Calculated properties

- Mg(BF4)2 [C2/m], holes: HSE06 + SOC (remark: The holes are so heavy that they may hop rather than move in bands, which the calculation assumes) Seebeck coefficient α for a doping density of 1e+18/cm³ at 900 K 913 uV/K, Seebeck coefficient α for a doping density of 1e+19/cm³ at 900 K 715 uV/K, Seebeck coefficient α for a doping density of 1e+20/cm³ at 900 K 517 uV/K, Seebeck coefficient α for a doping density of 1e+21/cm³ at 900 K 320 uV/K
- Y2MoO6 [C2/c], holes: r²SCAN + SOC Seebeck coefficient α for a doping density of 1e+18/cm³ at 900 K 708 uV/K, Seebeck coefficient α for a doping density of 1e+19/cm³ at 900 K 510 uV/K, Seebeck coefficient α for a doping density of 1e+20/cm³ at 900 K 310 uV/K, Seebeck coefficient α for a doping density of 1e+21/cm³ at 900 K 104 uV/K